As measured, GaI3 (Cmcm) has a formation enthalpy of -239.3 kJ/mol (298.15 K). At the r2SCAN+D4 level, GaI₃ (gallium iodide) in Cmcm shows a formation energy of -0.49 eV/atom.
According to r2SCAN+rVV10, Cu₂GaAlSe₄ (copper gallium aluminum selenide) in I4̄ has a formation energy of -0.65 eV/atom.